DFT-LDA predicts that GaSbO4 (P3121) (on the lattice of GaAsO4) has a hole effective mass (harmonic mean over directions) of 4.816 m_e.
SevenNet-0 (machine-learned potential) gives Sr2TiRuO6 (I4/m, No. 87) (-1.2% isotropic strain within the (001) plane) an E_strained − E_unstrained of 2.611 meV per atom and an average in-plane stress (tensile positive) of -2.874 GPa.
AM05+U gives SrPbTi2O6 (Pmm2, No. 25) a mean atomic volume of 12.3 Å³/atom.
PET-OMAD-S (machine-learned potential) predicts that GeSc2Se2Te2 (Imm2) has a lowest zone-center optical phonon frequency (negative if imaginary) of -68.15 cm⁻¹.
optB88-vdW predicts that Cd3Ta (I4/mmm) (at 8 GPa) has a computed bandgap of 0.00 eV.
GGA-PBEsol gives ordered Sn0.2Si0.8C (I-4m2, No. 119) a bulk modulus K of 202 GPa.
r2SCAN meta-GGA predicts that K2AgCoF6 (Fm-3m) has a net spin moment of 0.37 μ_B/atom.
GGA-PBE gives YCr6Ge6 (P6/mmm, No. 191) (+0.5% [0001] uniaxial strain) a DOS within ~0.4 eV of EF of 0.785 states/eV per atom.
GGA-PBEsol gives ordered Zr0.5Ti0.5O2 (Pmma, No. 51) (-4.5% isotropic strain within the (001) plane) an E_strained − E_unstrained of 44.34 meV per atom and an average in-plane stress (tensile positive) of -12.08 GPa.
GGA-PBEsol gives Co2RuPd2Si5 (P4mm, No. 99) a formation energy of -0.46 eV/atom.
SevenNet-0 (machine-learned potential) gives LaTiAl2O6 (P4/mmm, No. 123) a lowest zone-center optical phonon frequency (negative if imaginary) of -332.6 cm⁻¹.
mBJ gives bismuth ferrite (P4mm, No. 99) (+1.6% (001) biaxial strain, out-of-plane dimension fixed) an electron effective mass m* of 0.77 m_e.
HSE06@PBE gives Hf5SiN8 (I-4, No. 82) a computed bandgap of 2.71 eV.
GGA-PBEsol gives hafnium oxide (P21/c, No. 14) (using the TiO2 cell parameters) a mean nearest-neighbor separation of 1.972 Å and an average of the 7 shortest interatomic distances from the Hf site of 2.048 Å.
GGA-PBEsol gives HfMo4N5 (C2/m, No. 12) a mass per unit volume of 10.16 g/cc, a mean nearest-neighbor separation of 2.107 Å, a unit cell dimension a of 10.36 Å, a b-axis lattice constant of 3.113 Å, a unit-cell parameter c of 7.275 Å and an interaxial angle β in the conventional cell of 118.2 deg.
GGA-PBEsol predicts that Y3AlSi6N8O6 (Cm, No. 8) has a hole effective mass (harmonic mean over directions) of 1.797 m_e.